| Crystal | Space group | Case | Theory | Remark | Result |
|---|---|---|---|---|---|
| rhombohedral GaAlO3 | R3c | - | MACE-MPA-0 (machine-learned potential) | - | shear modulus (Hill average) 116.4 GPa; Young's modulus (Hill average) 296.7 GPa; elastic constant C11 408.0 GPa; elastic constant C12 165.6 GPa; elastic constant C13 119.5 GPa; elastic constant C33 360.5 GPa |
| VSb2Se4 | P-1 | W substituting for V (site 1 of 2), 1 in 4 | rVV10 | - | lattice constant a 3.942 Å; lattice constant b 6.946 Å; lattice constant c 14.22 Å; mean distance from the doped site to its 6 nearest neighbours 2.611 Å; change in volume per atom -1.306 % |
| tetragonal LaRh4Sn6 | I-42m | (001) facet, slab thickness = 9.6 Å | BLYP | doubtful: it includes the strain energy of another functional's geometry | surface energy 0.5 J/m² |
| Nb4Ru | C2/m | (001) surface, 8.5 Å film | WC | doubtful: it includes the strain energy of another functional's geometry | surface energy 2.8 J/m² |
| orthorhombic RuNi3Si8 | Fmmm | In_{Si}, 1 out of 16 | r2SCAN | - | density of states within about 0.4 eV of the Fermi level 0.239 states/eV per atom |
| CoPtGe2 | P21/m | Fe substituting for Co, 1 in 8 | HSE06 | - | density of states within about 0.4 eV of the Fermi level 0.154 states/eV per atom |
| orthorhombic HfIrGe | Pnma | (100) facet, slab thickness = 6.5 Å | PET-OMAD-S (machine-learned potential) | - | surface energy 1.9 J/m² |
| tetragonal RbCo2Se2 | I4/mmm | (101) facet, slab thickness = 7.4 Å | HSE06 | doubtful | electron affinity 3.2 eV |
| MgCu2SiS4 | Pmn21 | Ir substituting for Mg, 1 in 4 | HSE06 | - | substitution energy 4.6 eV |
| tetragonal Ba2AuO4 | I4/mmm | (001) facet, slab thickness = 19.3 Å | MACE-MPA-0 (machine-learned potential) | - | surface energy 0.5 J/m² |
| triclinic La3InSn3 | P-1 | V_{In}^{×}, 28-atom cell, chemical potentials of the pure elements | r2SCAN | - | formation energy 1.0 eV |
| YCu2BiO2Se2 | P4mm | P substituting for Se (site 1 of 2), 1 in 8 | r2SCAN | doubtful | net spin moment of the cell 0.333 μB; largest spin moment on one atom 0.062 μB |
| Y5CuGa4 | P4/mmm | (101) surface, 3.4 Å film | PET-MAD-S 1.6 (machine-learned potential) | - | surface energy 1.3 J/m² |
| CrPt4Ni3 | C2/m | Au substituting for Ni (next to 4 Ni and 8 Pt), 1 in 12 | r2SCAN | - | lattice constant a 5.425 Å; lattice constant b 5.421 Å; lattice constant c 7.900 Å; mean distance from the doped site to its 12 nearest neighbours 2.742 Å; change in volume per atom 1.821 % |
| orthorhombic MnFe3Co2 | Cmmm | (010) facet, slab thickness = 11.9 Å | r2SCAN+rVV10 | doubtful: it includes the strain energy of another functional's geometry | surface energy 3.0 J/m² |
| La2FeZnO6 | R-3 | neutral Fe-on-La antisite, 40-atom cell | PBEsol+DMFT | - | largest lasting moment of a d shell in the paramagnet 4.748 μB; largest instantaneous moment of a d shell 4.771 μB |
| cubic MgScPtAu | F-43m | Ag_{Au}, 1 out of 16 | HSE12 | - | density of states within about 0.4 eV of the Fermi level 0.388 states/eV per atom |
| tetragonal Sr2Ir3AgSn4 | P-4m2 | Cd_{Ag}, 1 out of 4 | r2SCAN | - | density of states within about 0.4 eV of the Fermi level 0.577 states/eV per atom |
| Zr6VGa2 | - | (10-10) film, about 13 Å thick (on the ordered crystal's own axes), with Sn for the outermost Ga | LDA | - | density of states within about 0.2 eV of the Fermi level 1.177 states/eV per atom |
| rhombohedral NiAl6 | R-3 | (10-11) facet, slab thickness = 13.8 Å | HSE06 | - | calculated band gap 0.0 eV |
| tetragonal NiCo2O4 | I4_1/amd | Au_{Ni}, 1 out of 4 | r2SCAN | - | density of states within about 0.4 eV of the Fermi level 0.358 states/eV per atom; spin polarisation near the Fermi level -48.04 %; net spin moment of the cell 6.999 μB; largest spin moment on one atom 1.619 μB |
| wurtz-stannite MgCu2SiSe4 | - | Au_{Si}, 1 out of 4 | WC | doubtful: it includes the strain energy of another functional's geometry | substitution energy 2.7 eV |
| tetragonal Cu8P | I4/mmm | - | SevenNet-0 (machine-learned potential) | - | formation energy 0.0 eV per atom |
| Li2CdSb | Fm-3m | (110) surface, 7.1 Å film | LDA | - | density of states within about 0.2 eV of the Fermi level 0.301 states/eV per atom |
| orthorhombic MgHg2Zn2Te5 | Imm2 | (100) facet, slab thickness = 8.9 Å | r2SCAN | - | surface energy 0.2 J/m² |
| orthorhombic TaNb2W5 | Cmcm | - | r2SCAN | - | density of states within about 0.4 eV of the Fermi level 0.517 states/eV per atom |
| GeBiSbTe4 | C2/m | sheet, 2 layers | r2SCAN+rVV10 | - | hole mass (harmonic mean over directions) 0.230 m_e |
| HfTiSn | P63/mmc | - | PBEsol+DMFT | - | largest lasting moment of a d shell in the paramagnet 0.246 μB; largest instantaneous moment of a d shell 1.603 μB; mass enhancement of the quasiparticles 1.204 |
| TaNbIr4 | P1 | - | OFR2 | - | density of states within about 0.4 eV of the Fermi level 0.652 states/eV per atom |
| tetragonal Ta4NbSe4 | I4/m | - | r2SCAN | - | volume 19 Å³ per atom |
| rhombohedral TiCoSi4 | R-3m | (11-20) facet, slab thickness = 9.0 Å | SCAN+rVV10 | - | work function 4.6 eV |
| trigonal Ru3IrCo3 | P3m1 | Fe_{Co} (site 6 of 6), x_Fe = 16.7% | LDA | - | density of states within about 0.4 eV of the Fermi level 1.204 states/eV per atom; spin polarisation near the Fermi level -8.78 % |